Computed values

[r²SCAN] Rb2TeSeS4 (P1), +2.4% uniaxial strain along [001] (remark: doubtful): me* = 0.78 mₑ
[r²SCAN] Cr5NiSe8 (chromium nickel selenide) (P2/m, monoclinic), in the Cr5NiS8 lattice (remark: doubtful): average nearest-neighbor distance = 2.423 angstrom, average first-shell bond length around the Se site = 2.462 angstrom
[PBEsol+SOC] Li3GdSb2 (lithium gadolinium antimonide) (P-3m1, trigonal): total magnetic moment per atom = 1.2 μB/atom
[MACE-MPA-0 (machine-learned potential)] La4Tl2O (lanthanum thallium oxide) (I4/mmm, tetragonal): formation energy = -1.1 eV per atom